Compound, Symmetry, System, Method, Result
Ti5S2Se6Te2, P3m1, "+2% equibiaxial strain in (0001), other strain components zero", r²SCAN+rVV10, DOS near EF (about ±0.4 eV) 0.399 states/eV per atom; E(ε) − E(0) 7.387 meV atom⁻¹; mean in-plane stress σ∥ (positive = tensile) 2.515 GPa
SrCoO2, P3121, -, rev-vdW-DF2, DOS near EF (about ±0.4 eV) 0.638 states/eV per atom; spin polarization around the Fermi energy -91.76 %; largest local spin magnetic moment μ_spin 2.409 μ_B
ScAu4, C2/m, -, optB88-vdW, DOS near EF (about ±0.4 eV) 0.272 states/eV per atom
Ta3C2Si, P63/mmc, -, HSE06, DOS near EF (about ±0.4 eV) 0.388 states/eV per atom
Zr3V3Au2, R32, -, HSE06, DOS near EF (about ±0.4 eV) 0.549 states/eV per atom; ω_max(Γ) of the simulation cell 304.3 1/cm; enthalpy of mixing ΔH_mix from the Pm-3n end members V3Au and Zr3Au 56.35 meV atom⁻¹
Ti2NbSi2, P4/mbm, -, HSE06, DOS near EF (about ±0.4 eV) 0.364 states/eV per atom
tantalum disulphide, Cm, -, rVV10, DOS near EF (about ±0.4 eV) 0.652 states/eV per atom
Ta3IrNi2, P4/mmm, -, r2SCAN, DOS near EF (about ±0.4 eV) 0.882 states/eV per atom; ω_max(Γ) of the simulation cell 214.3 1/cm
ZrMoS4, Pmmn, +2.4% uniaxial strain along [100], LDA, DOS near EF (about ±0.4 eV) 0.618 states/eV per atom
NiPtPd8Bi2, C2/m, at 4.5 GPa, HSE06, DOS near EF (about ±0.4 eV) 0.493 states/eV per atom
Pt5Sn, P-1, -, LDA, DOS near EF (about ±0.4 eV) 0.808 states/eV per atom
Rh3Pt3Au2Zn4, I4/mmm, uniaxial strain ∥ [001]: -2.4%, HSE06, DOS near EF (about ±0.4 eV) 0.449 states/eV per atom; E(ε) − E(0) 1.450 meV atom⁻¹; stress along the uniaxial loading direction (positive for tension) -1.150 GPa